* BaPtGa in #198: PET-OMat-S (machine-learned potential) enthalpy of formation -0.80 eV atom⁻¹
* Ga5Al3As6Sb2 in #6, neutral aluminum on the antimony site (next to 1 Al and 3 Ga), 32-atom cell, chemical potentials of the pure elements: SevenNet-l3i5 (machine-learned potential) E_form 1.20 eV
* BeCdHg2Te4 in I-4: GGA-PBEsol bulk modulus B_0 46 GPa
* TiTaWMo in F-43m, Mn substituting for Mo, 1 in 8: GGA-PBEsol energy of substitution -0.02 eV
* NaPd3Ge2 in #74, substitutional gold impurity at the palladium site (site 2 of 2), substituted fraction x = 1/18: HSE03 density of electronic states g(E) within roughly 0.4 eV on either side of the Fermi level 0.189 states/eV per atom
* (110)-oriented NbRh4Al5 surface in #123, d_slab = 8.3 Å: GGA-PBEsol density of electronic states g(E) within roughly 0.2 eV on either side of the Fermi level 0.502 states/eV per atom
* (110)-oriented NbAlC surface in #129, d_slab = 11.1 Å: BLYP work function Φ 3.45 eV
* TiNb2Mo2Co in #139: HISS density of electronic states g(E) within roughly 0.4 eV on either side of the Fermi level 0.588 states/eV per atom
* CsI2 in #12: HSE VRH shear modulus G 2.02 GPa, polycrystalline Young's modulus (Hill) 5.49 GPa, Poisson's ratio (Voigt–Reuss–Hill average) 0.360, longitudinal wave velocity of the polycrystalline aggregate 1.603 km s⁻¹, transverse sound velocity v_t of the polycrystalline aggregate 0.750 km s⁻¹, Debye temperature from elastic constants 64.37 K
* H8Mn4P4SO19 in P1: GGA-PBEsol (remark: not the ground state) max. atomic spin moment m_s 3.347 Bohr magnetons
* beta-MgMoO4, substitutional silicon impurity at the magnesium site (site 2 of 2), substituted fraction x = 1/4: r²SCAN+rVV10 net magnetic moment of the simulation cell (spin only) 0.000 Bohr magnetons, max. atomic spin moment m_s 0.420 Bohr magnetons
* (100)-oriented CaPtAl surface in #62, d_slab = 14.2 Å: HSEsol work function Φ 4.12 eV